[RPBE//rev-vdW-DF2] AlH2I adsorbed on Mo(110) (remark: the same calculation in rev-vdW-DF2 missed its lab check; a bond is so stretched that an adsorbate may be little more than its pieces): chemisorption or physisorption energy (negative if bound) = -2.83 eV, formation energy relative to Al(s), HI(g) and H2(g) = -2.94 eV
[rev-vdW-DF2//r2SCAN+rVV10] PH3 on 1 ML Cl-capped Si(111) (one Cl atop each top Si), 0.87 intact molecules per nm² (remark: not checked against measurements): E_slab+ads − E_slab − E_ads,free = -0.13 eV
[RPBE-D3//r2SCAN+rVV10] H2O2 on a suspended single layer of MoS2, 0.72 intact molecules per nm² (remark: not checked against measurements): E_slab+ads − E_slab − E_ads,free = -0.20 eV
[rev-vdW-DF2//r2SCAN+rVV10] SiMe3Cl adsorbed on fluorinated monoclinic HfO2(-111), with 18.3 F per nm², 0.76 intact molecules per nm² (remark: not checked against measurements; the surface is metastable, as it has a lower form; a bond of the surface opens): E_slab+ads − E_slab − E_ads,free = -0.73 eV
[r2SCAN+rVV10] HBr on partially silylated alpha-cristobalite SiO2(101) with 2.4 OSiMe3 and 2.4 OH per nm², 0.61 intact molecules per nm² (remark: not checked against measurements; one of several forms of this termination): E_slab+ads − E_slab − E_ads,free = -0.45 eV
[r2SCAN+rVV10//rev-vdW-DF2] Rh(Me-amd)(CO)2 adsorbed on Rh(111) precovered with 23.5 B per nm², 1.57 nm² cell, Me-amd: N,N'-dimethylacetamidinate (remark: the same calculation in rev-vdW-DF2 missed its lab check on clean surfaces; the surface itself rearranges; an adsorbed state may be short-lived; the layer has a lower arrangement that the search missed; the search may have missed a lower arrangement of the layer; the slab's lower magnetic state isn't used): chemisorption or physisorption energy (negative if bound) = -3.10 eV
[optB88-vdW//rev-vdW-DF2] NO adsorbed on the Si-terminated CoSi2(111) surface precovered with 16.1 Si atoms/nm², 1.12 nm² surface supercell (remark: the same calculation in rev-vdW-DF2 missed its lab check on clean surfaces): chemisorption or physisorption energy (negative if bound) = -1.18 eV, shift in adsorption energy vs. the clean surface (positive if weaker) = 0.54 eV
[r2SCAN+rVV10] pyrrole adsorbed on bare C54-TiSi2(001), 0.64 intact molecules per nm² (remark: not checked against measurements; the thin slab distorts; the surface is metastable, as it has a lower form): E_slab+ads − E_slab − E_ads,free = -1.33 eV
[r2SCAN+rVV10] butanal adsorbed on diamond(100)-(2×1), with one H on each dimer atom, 0.99 intact molecules per nm² (remark: not checked against measurements): E_slab+ads − E_slab − E_ads,free = -0.41 eV
[rev-vdW-DF2//r2SCAN+rVV10] TiCl4 adsorbed on fluorinated α-Al2O3(0001) with 5.1 terminal F and 5.1 bridging F per nm², 0.73 intact molecules per nm² (remark: not checked against measurements): E_slab+ads − E_slab − E_ads,free = -0.66 eV
[r2SCAN+rVV10] atomic N adsorbed on bare Si0.5Ge0.5(100), with buckled dimers (p(2×2)), at an adsorbate coverage of 0.82 per square nanometre (remark: this method missed its lab check; the gap nearly closes, so it's sensitive to the cell and method; one random arrangement of the alloy; a bond of the surface opens): E_slab+ads − E_slab − E_ads,free = -5.19 eV, adsorption energy relative to ½ N2 = -0.39 eV
[HSE06-D3//r2SCAN+rVV10] iPrOH adsorbed on amorphous InGaZnO4 with 6.9 OH per nm², coverage 0.86 per nm², intact (remark: not checked against measurements; one small patch, and a learned potential made the glass; the surface is metastable, as it has a lower form): E_slab+ads − E_slab − E_ads,free = -1.03 eV
[rev-vdW-DF2] Hacac(ads) on Co(0001), Hacac: acetylacetone (enol) (remark: this method missed its lab check): chemisorption or physisorption energy (negative if bound) = -1.14 eV, E_form (ref. CH4(g), H2O(g), H2(g)) = 4.16 eV
[ωB97M-V//r2SCAN+rVV10] CHF3 on the bare Cu2O(111) surface, 0.81 intact molecules per nm² (remark: not checked against measurements; the surface is metastable, as it has a lower form): E_slab+ads − E_slab − E_ads,free = -0.39 eV
[RPBE//rev-vdW-DF2] PtF5 adsorbed on Si-terminated PtSi(011) (axes b < a < c) (remark: the same calculation in rev-vdW-DF2 missed its lab check; some starts fell apart, so it may be short-lived): chemisorption or physisorption energy (negative if bound) = -5.24 eV, formation energy relative to Pt(s), HF(g) and H2(g) = 2.36 eV
[rev-vdW-DF2] SiH2Cl2 adsorbed on Si-terminated Mo5Si3(110) (remark: this method missed its lab check): chemisorption or physisorption energy (negative if bound) = -1.37 eV, E_form (ref. HCl(g), SiH4(g), H2(g)) = -2.96 eV